Q: What does PBEsol (partly with r2SCAN force constants) + T-matrix and Boltzmann transport give for a tantalum dopant on a boron site in BN [F-43m] (neutral, 2 unpaired electrons) (remark: the same calculation in r2SCAN missed its lab check; leaves out scattering by the defect's spin or reorientation; rough, as a distortion around the defect is nearly unstable; the force constants are rough)?
A: The defect concentration at which κ_latt(300 K) is 10% below its defect-free value is 4.4e+18 per cm³ and the defect concentration at which κ_latt(300 K) is 50% below its defect-free value is 5.1e+19 per cm³.

Task: estimate the HSE06 (partly with r2SCAN force constants) + T-matrix and Boltzmann transport result for interstitial Fe in 4H-SiC [P63mc] (4H polytype, charge -2, no free-carrier scattering, averaged over directions) (remark: the same calculation in r2SCAN missed its lab check on dopants that give free carriers; the defect's scattering is probably a little low; from a small supercell, whose images affect the defect strongly).
Answer: defect concentration at which κ_latt(300 K) is 10% below its defect-free value 4.3e+18 per cm³ and defect concentration at which κ_latt(300 K) is 50% below its defect-free value 6.9e+19 per cm³

Task: estimate the HSE06 (partly with r2SCAN force constants) + T-matrix and Boltzmann transport result for C on Al's site in AlSb [F-43m] (charge +1, no free-carrier scattering) (remark: the same calculation in r2SCAN missed its lab check on dopants that give free carriers; the defect's scattering is probably a little low).
Answer: defect concentration at which κ_latt(300 K) is 10% below its defect-free value 4.8e+18 per cm³ and defect concentration at which κ_latt(300 K) is 50% below its defect-free value 8.4e+19 per cm³

Q: What does HSE06 (partly with r2SCAN force constants) + T-matrix and Boltzmann transport give for an antimony dopant on a boron site in cubic BAs (neutral) (remark: the same calculation in r2SCAN missed its lab check; rough, as its electronic state depends on the k-points; rough, as an atom is too loosely held to be harmonic; the force constants are rough)?
A: The defect concentration at which κ_latt(300 K) is 10% below its defect-free value is 3.6e+17 per cm³ and the defect concentration at which κ_latt(300 K) is 50% below its defect-free value is 3.7e+18 per cm³.